Calculated properties

Calculations on C on As's site in As2Se3 (space group C2/m) (on the 4i site with 3 Se neighbours at a mean 2.47 Å) with r2SCAN+rVV10 yield a Bader charge of the C atom (defect charge +1) of -0.64 e and a Bader charge of the C atom (defect charge -1) of -0.66 e. With r2SCAN meta-GGA, we obtain for a C interstitial defect in monoclinic HfO2 a Bader charge of the C atom (defect charge +4) of 2.27 e, a Bader charge of the C atom (defect charge +2) of 1.17 e, a Bader charge of the C atom (defect charge +1) of 0.54 e and a Bader charge of the C atom (defect charge 0) of -0.04 e. With r2SCAN meta-GGA, we obtain for a C-for-O substitution in cubic Sc2O3 (space group Ia-3) (remark: this charge state isn't settled) a Bader charge of the C atom (defect charge +4) of 1.09 e, a Bader charge of the C atom (defect charge +3) of 0.41 e, a Bader charge of the C atom (defect charge +2) of -0.11 e, a Bader charge of the C atom (defect charge +1) of -0.60 e, a Bader charge of the C atom (defect charge -1) of -1.60 e and a Bader charge of the C atom (defect charge -2) of -1.94 e. Calculations on a C interstitial defect in FeSi-type RuSi (space group P213) with r2SCAN meta-GGA yield a Bader charge of the C atom (defect charge +2) of -1.80 e and a Bader charge of the C atom (defect charge 0) of -1.95 e. With r2SCAN meta-GGA, we obtain for a C-for-Nb substitution in B-Nb2O5 a Bader charge of the C atom (defect charge +3) of 2.36 e and a Bader charge of the C atom (defect charge -1) of 2.37 e. Calculations on a C-for-Ba substitution in rhombohedral BaTiO3 with r2SCAN meta-GGA yield a Bader charge of the C atom (defect charge +2) of 2.29 e and a Bader charge of the C atom (defect charge 0) of 1.13 e. With r2SCAN meta-GGA, we obtain for a C-for-Si substitution in hafnon (HfSiO4) (remark: this charge state isn't settled) a Bader charge of the C atom (defect charge +2) of 2.36 e and a Bader charge of the C atom (defect charge +1) of 2.36 e. With r2SCAN meta-GGA, we obtain for a C-for-O substitution in rutile GeO2 a Bader charge of the C atom (defect charge 0) of -0.90 e and a Bader charge of the C atom (defect charge -1) of -1.24 e. With r2SCAN meta-GGA, we obtain for C on Al's site in MgAl2O4 spinel (space group Fd-3m) a Bader charge of the C atom (defect charge +1) of 2.35 e, a Bader charge of the C atom (defect charge 0) of 1.63 e and a Bader charge of the C atom (defect charge -1) of 1.02 e. Calculations on a C-for-O substitution in B1 MgO with r2SCAN meta-GGA yield a Bader charge of the C atom (defect charge +4) of 0.57 e, a Bader charge of the C atom (defect charge +1) of -1.12 e, a Bader charge of the C atom (defect charge 0) of -1.75 e, a Bader charge of the C atom (defect charge -1) of -2.40 e and a Bader charge of the C atom (defect charge -2) of -3.03 e. With r2SCAN+rVV10, we obtain for a neutral C atom on N's site in H/GaN(0001) (H on three top atoms in four, 1.05 nm² cell) (remark: the polar slab has an unscreened field) a Bader charge of the C atom (in the second atomic layer) of -1.40 e, a Bader charge of the C atom (in the fourth atomic layer) of -1.53 e and a Bader charge of the C atom (in the sixth atomic layer) of -1.50 e. With r2SCAN meta-GGA, we obtain for a C-for-F substitution in sellaite (MgF2) (remark: this charge state isn't settled) a Bader charge of the C atom (defect charge +5) of 2.64 e, a Bader charge of the C atom (defect charge +3) of 1.33 e, a Bader charge of the C atom (defect charge +2) of 0.54 e, a Bader charge of the C atom (defect charge +1) of -0.16 e, a Bader charge of the C atom (defect charge 0) of -0.83 e and a Bader charge of the C atom (defect charge -1) of -1.53 e. Calculations on a C-for-S substitution in 3R-MoS2 (space group R3m) (on the 3a site with 3 Mo neighbours at a mean 2.40 Å) with r2SCAN+rVV10 yield a Bader charge of the C atom (defect charge 0) of -0.90 e and a Bader charge of the C atom (defect charge -1) of -0.96 e. Calculations on C on O's site in a stack of orthorhombic Hf0.5Zr0.5O2 between W(001) electrodes with 6.0 more O per nm² (in the electrode's outer plane at interface 1, at a site bonded to 1 W + 2 Zr, 7.5×10¹³ per cm²) with HSE06 hybrid DFT (remark: one site in one model; the defect moves or rebonds away from this site) yield a Bader charge of the C atom of -1.47 e. With r2SCAN+rVV10, we obtain for C on As's site in alpha-As2Te3 (space group C2/m) (on the 4i site with 3 Te neighbours at a mean 2.67 Å) a Bader charge of the C atom (defect charge +1) of -1.00 e, a Bader charge of the C atom (defect charge 0) of -0.99 e and a Bader charge of the C atom (defect charge -1) of -1.06 e. Calculations on a C-for-Zr substitution in ZrO2 (space group Pca21) with r2SCAN meta-GGA yield a Bader charge of the C atom (defect charge +4) of 2.34 e, a Bader charge of the C atom (defect charge +3) of 2.33 e, a Bader charge of the C atom (defect charge 0) of 2.33 e and a Bader charge of the C atom (defect charge -2) of 1.21 e. Calculations on a C-for-Nb substitution in ferroelectric LiNbO3 with r2SCAN meta-GGA yield a Bader charge of the C atom (defect charge +3) of 2.32 e and a Bader charge of the C atom (defect charge -1) of 2.31 e. With r2SCAN meta-GGA, we obtain for C on Hf's site in HfZrO4 (space group P21) (an ordered alloy) a Bader charge of the C atom (defect charge +4) of 2.32 e, a Bader charge of the C atom (defect charge +3) of 2.33 e, a Bader charge of the C atom (defect charge 0) of 2.33 e, a Bader charge of the C atom (defect charge -2) of 1.20 e, a Bader charge of the C atom (defect charge -3) of 0.68 e and a Bader charge of the C atom (defect charge -4) of 0.27 e. Calculations on interstitial C in cubic BAs (space group F-43m) with r2SCAN meta-GGA yield a Bader charge of the C atom (defect charge +1) of -1.59 e, a Bader charge of the C atom (defect charge 0) of -1.85 e and a Bader charge of the C atom (defect charge -1) of -1.91 e. With r2SCAN meta-GGA, we obtain for a C-for-Dy substitution in Dy2O3 (space group Ia-3) (on the 24d site with 6 O neighbours at a mean 2.28 Å) a Bader charge of the C atom (defect charge +1) of 2.30 e, a Bader charge of the C atom (defect charge -1) of 1.12 e, a Bader charge of the C atom (defect charge -2) of 0.49 e and a Bader charge of the C atom (defect charge -3) of -0.13 e. Calculations on interstitial C in a stack of amorphous HfO2 between TiN(001) electrodes with 5.2 more O per nm² (in the electrode's outer plane at interface 1, 8.6×10¹³ per cm²) with DFT (PBEsol) (remark: one site in one model; includes another atom's leaving its site) yield a Bader charge of the C atom of -0.43 e. Calculations on a C interstitial defect in wurtzite AlN (space group P63mc) with r2SCAN meta-GGA yield a Bader charge of the C atom (defect charge +4) of 1.19 e, a Bader charge of the C atom (defect charge +2) of 0.58 e, a Bader charge of the C atom (defect charge +1) of -0.16 e, a Bader charge of the C atom (defect charge 0) of -0.83 e, a Bader charge of the C atom (defect charge -1) of -1.48 e and a Bader charge of the C atom (defect charge -2) of -2.08 e. Calculations on a C interstitial defect in WO3 (space group P21/c) with r2SCAN meta-GGA yield a Bader charge of the C atom (defect charge +4) of 2.36 e. Calculations on a neutral C atom on P's site in pristine mixed-dimer-terminated InP(001)-2×4 (2.77 nm² cell) with r2SCAN+rVV10 (remark: a carrier lies partly on the slab's underside) yield a Bader charge of the C atom (in the third atomic layer) of -1.36 e, a Bader charge of the C atom (in the fifth atomic layer) of -1.38 e and a Bader charge of the C atom (in the seventh atomic layer) of -1.37 e.